Calculated properties

Calculations on Au substituting for Ag (site 2 of 5) in AgCu (P4mm) (1 in 20) with r2SCAN yield a substitution energy of -0.34 eV.

With r2SCAN, we obtain for a Li-for-Al substitution (LiAl) in fluorite-type platinum dialuminide (Fm3̄m) (1-in-16 replacement) (remark: doubtful) a substitution energy of 0.93 eV.

With PBEsol, we obtain for a Pt-for-Pd substitution (PtPd) (site 2 of 3) in hexagonal Ir1 Pd5 (P6̄m2) (1-in-45 replacement) a substitution energy of -0.07 eV.

With r2SCAN, we obtain for Cu substituting for Mn (site 1 of 3) in MnGa (R-3m) (1 in 13) (remark: doubtful) a substitution energy of -0.37 eV.

With SevenNet-l3i5 (machine-learned potential), we obtain for a Ru-for-Co substitution (RuCo) (site 1 of 2) in orthorhombic Al4 Co2 Cu1 Ni1 (Pmm2) (1-in-8 replacement) a substitution energy of -0.26 eV.

Calculations on a Pt-for-Al substitution (PtAl) in rhombohedral perovskite BiAlO₃ (1-in-8 replacement) with LDA (remark: doubtful: it includes the strain energy of another functional's geometry) yield a substitution energy of 9.15 eV.

Calculations on a Bi-for-vanadium substitution (Bi_{V}) (site 1 of 9) in triclinic Te8 V9 (P1) (1-in-18 replacement) with PBEsol yield a substitution energy of 2.86 eV.

Calculations on a Cu-for-Zn substitution (CuZn) in cubic Co1 Pt1 Zn2 (Fm3̄m) (1-in-16 replacement) with PBEsol yield a substitution energy of 0.74 eV.

With PBEsol, we obtain for a Bi-for-S substitution (BiS) (site 5 of 6) in trigonal Hg1 S6 Zn5 (P3m1) (1-in-24 replacement) a substitution energy of 3.42 eV.

Calculations on I substituting for Br (site 1 of 2) in Ag2SnGeBr6 (R3) (1 in 18) with SG4 yield a substitution energy of 0.25 eV.

With PET-OMAD-S (machine-learned potential), we obtain for a P-for-Se substitution (PSe) (site 1 of 2) in orthorhombic Pt1 Se4 Y5 (Fmmm) (1-in-12 replacement) a substitution energy of 0.33 eV.

With r2SCAN+SOC, we obtain for a La-for-Ti substitution (LaTi) in Cu3Au-type TiPt₃ (1-in-8 replacement) (remark: doubtful) a substitution energy of 0.72 eV.